Simulation summary

compound, space group, functional, bulk modulus [GPa]
CdSbSc2Ti2, I4mm, SevenNet-l3i5 (machine-learned potential), 80
Cu4MoPt5, P4/mmm, PET-OMat-S (machine-learned potential), 195
Al2CoGaGeSc3Sn, Ima2, PET-OMat-S (machine-learned potential), 89
AgGa2PSe2, I-4m2, PET-OMat-S (machine-learned potential), 56
Sc5RuAu4, P4/mmm, PET-OMat-S (machine-learned potential), 110
CaCoAgSi2, I-4m2, DFT (PBEsol), 105
AuPRu, F-43m, r2SCAN meta-GGA, 196
At2Ba, P-3m1, PET-MAD-S 1.6+D3(BJ) (machine-learned potential), 9